DFT results

Calculations on the reaction Hf(NMe2)4 → C8H23HfN4* + H* (by C-H scission; Hf(NMe2)4 = tetrakis(dimethylamido)hafnium) at a full inhibitor layer of aniline (bound by aniline → C6H6N* + ½ H2; 3.7 per nm²), less one molecule per cell, on clean copper (110) surface (slab cell with a surface area of 1.08 nm²) with r2SCAN+rVV10 yield a Bader charge of the reacting Cu atom at the transition state of 0.14 e, a Bader charge of the reacting C atom at the transition state of 0.57 e and a Bader charge of the reacting H atom at the transition state of -0.26 e.